DFT results

Crystal, Symmetry, Case, Method, Result, observed
SrCa3Zn2, P4/mmm, -, r2SCAN meta-GGA, lattice constant a 3.755 Å; c-axis lattice parameter 13.62 Å; density 2.927 g/cc; ⟨d_NN⟩ 3.281 Å, -
SrIn2I4, C2/m, (010)-plane biaxial strain: -1.6%, r²SCAN+rVV10, lattice constant a 15.00 Å; b lattice parameter 4.803 Å; c-axis lattice parameter 10.19 Å; density 4.772 g/cc; ⟨d_NN⟩ 3.218 Å; shortest I–neighbor distance in the first coordination shell 3.211 Å, -
RuRh2Ga3, P4/mmm, -, r2SCAN meta-GGA, lattice constant a 3.006 Å; c-axis lattice parameter 8.953 Å; density 10.59 g/cc; ⟨d_NN⟩ 2.579 Å; mean nearest-neighbour (NN) distance of gallium for a coordination number of 8 2.597 Å, -
K3CuC4N4, R3c, -, r2SCAN meta-GGA, lattice constant a 9.647 Å; c-axis lattice parameter 17.03 Å; density 2.068 g/cc; ⟨d_NN⟩ 1.640 Å, density = 2.03 g/cm³
Al2CO, R-3m, at 12 GPa, r2SCAN meta-GGA, lattice constant a 3.007 Å; c-axis lattice parameter 28.70 Å; density 3.633 g/cc; ⟨d_NN⟩ 1.912 Å; shortest O–neighbor distance in the first coordination shell 1.848 Å; longest O bond length in the first coordination shell 1.957 Å, "Al2CO (wurtzite, P63mc) at ambient pressure: density = 3.09 g/cm³ (X-ray density)"
Ca2Cu2PAs, P-6m2, +0.8% uniaxial deformation along [1-100], r2SCAN meta-GGA, lattice constant a 4.110 Å; c-axis lattice parameter 7.901 Å; density 4.522 g/cc; ⟨d_NN⟩ 2.595 Å; shortest P–neighbor distance in the first coordination shell 2.363 Å; longest P bond length in the first coordination shell 2.376 Å, -
InAl2NP2, I-4m2, -, r2SCAN meta-GGA, lattice constant a 3.731 Å; c-axis lattice parameter 15.32 Å; density 3.811 g/cc; ⟨d_NN⟩ 2.205 Å; shortest P–neighbor distance in the first coordination shell 2.320 Å; longest P bond length in the first coordination shell 2.479 Å, -
tellurobismuthite (Bi2Te3), -, at 6 GPa, r²SCAN+D3(BJ), lattice constant a 4.248 Å; c-axis lattice parameter 29.54 Å; density 8.642 g/cc; ⟨d_NN⟩ 3.032 Å; shortest Te–neighbor distance in the first coordination shell 3.001 Å; longest Te bond length in the first coordination shell 3.157 Å, "Bi2Te3 (R-3m) at ambient pressure: density = 7.7 g/cm³ (300 K); Bi2Te3 (tellurobismuthite, R-3m) at ambient pressure: a = 4.38, c = 30.6 Å (natural mineral, trace Se, X-ray powder diffraction)"
ScCuO2, C2/m, -, r2SCAN meta-GGA, lattice constant a 5.584 Å; b lattice parameter 3.224 Å; c-axis lattice parameter 5.995 Å; density 4.547 g/cc; ⟨d_NN⟩ 1.902 Å; mean nearest-neighbour (NN) distance of scandium for a coordination number of 6 2.123 Å, -
Mg3ZnO4, Cmmm, (001)-plane biaxial strain: +2%, r2SCAN meta-GGA, lattice constant a 6.078 Å; b lattice parameter 8.599 Å; c-axis lattice parameter 2.956 Å; density 4.349 g/cc; ⟨d_NN⟩ 2.114 Å; shortest O–neighbor distance in the first coordination shell 2.098 Å, -
L12 ScAl3, Pm-3m, -, r2SCAN meta-GGA, lattice constant a 4.086 Å; density 3.064 g/cc; ⟨d_NN⟩ 2.889 Å; mean nearest-neighbour (NN) distance of scandium for a coordination number of 12 2.889 Å, "a = 4.1 Å (Cu3Au type), density = 3.032 g/cm³ (X-ray density)"
BaSeSO6, R3, -, HSE06+D3, lattice constant a 6.392 Å; c-axis lattice parameter 17.39 Å; density 2.789 g/cc; ⟨d_NN⟩ 1.656 Å; shortest S–neighbor distance in the first coordination shell 1.437 Å; longest S bond length in the first coordination shell 1.437 Å, -